Simulation summary

When the reaction Mo(NH2)(HI)I2* → Mo(NH2)I2* + HI* on Mo/N-terminated β-Mo2N(001) is calculated with rev-vdW-DF2 (remark: this method missed its lab check; close to its periodic image, so may depend on the cell's size), the activation energy from the adsorbed reactant is 0.31 eV.
When amorphous Ru50W50 (melt-quenched) is calculated with DFT-PBEsol (remark: a learned potential made the glass), the typical distance from Ru to the nearest atom of the same element is 2.57 Å, the typical separation between each Ru atom and its closest W atom is 2.54 Å and the typical distance from W to the nearest atom of the same element is 2.65 Å.
When B diffusion along the Σ3(111)[1-10] symmetric tilt GB in fcc Rh is calculated with DFT-r2SCAN (remark: this method missed its lab check), the energy of substitutional B above the most favourable B configuration there is 1.12 eV and the relative energy of interstitial B, referenced to the most stable B state there is 0.00 eV.
We ran rev-vdW-DF2 on r²SCAN+rVV10 geometries on the reaction Sn-O + HCl → Sn-Cl + H-O of one molecule with one Sn-O bond in amorphous phase of SnO2 (one bond selected for low ETS, r = 1.92 Å, CN(attacked Sn) = 6 O, CN(leaving O) = 2 Sn, θ(Sn–O–Sn) = 140°) (remark: the same calculation in r2SCAN+rVV10 missed its lab check on reaction energies; a learned potential made the glass; other bonds change too; the search is unsure in glasses with a metal; the molecule falls apart with no barrier; the attacked bond doesn't fully break) and found that its reaction energy relative to the gas-phase molecule and the pristine glass (negative = exothermic) is -0.05 eV.